First-principles data

r2SCAN+rVV10 predicts that the reaction WOCl4 → WOCl3* + Cl* at a full inhibitor layer of butanethiol (bound by BuSH → C4H9S* + ½ H2; 6.1 per nm²), less one molecule per cell, on clean (110) facet of W (slab cell with a surface area of 1.48 nm²) (remark: not checked against measurements; a lower path may exist; its electronic state is in doubt; the inhibitors move aside, over an unknown barrier; the reference layer relaxed to a lower form; the top may be a constrained point on the way into the layer) has an ETS relative to the separated reactants of -1.42 eV.